First-principles data

crystal, symmetry, case, theory, remark, result
β-SiC, -, "substitutional iron impurity at the carbon site (FeC), charge +1, 1 unpaired electron, Fe relaxed off the site, like an interstitial beside a vacancy", DFT-PBEsol, "from a small supercell, whose images affect the defect strongly; rough, as it relaxed to another structure than r2SCAN's; that move may be an artifact of one k-point; sensitive to a small gap between the defect's levels", smallest eigenvalue of the on-site force-constant matrix of Fe 12.3 eV/Å²; middle eigenvalue of the on-site force-constant matrix of Fe 24.4 eV/Å²; Fe self-force constant along the stiffest principal axis 26.2 eV/Å²
AlN, -, "substitutional iron impurity at the aluminum site (FeAl), charge -1, 4 unpaired electrons", DFT-r2SCAN, -, smallest eigenvalue of the on-site force-constant matrix of Fe 7.3 eV/Å²; middle eigenvalue of the on-site force-constant matrix of Fe 7.8 eV/Å²; Fe self-force constant along the stiffest principal axis 15.2 eV/Å²
ZnInGaO4, R3m, "Fe on In's site, ordered model, charge +2, 3 unpaired electrons", DFT-HSE06, its small supercell probably lowers the symmetry, smallest eigenvalue of the on-site force-constant matrix of Fe 16.5 eV/Å²; middle eigenvalue of the on-site force-constant matrix of Fe 21.2 eV/Å²; Fe self-force constant along the stiffest principal axis 21.3 eV/Å²
zinc-blende Ge0.5Si0.5, #216, "substitutional iron impurity at the germanium site (FeGe), ordered model, neutral", DFT-PBEsol, "from a small supercell, whose images affect the defect strongly", direction-independent on-site spring constant k of iron 15.7 eV/Å²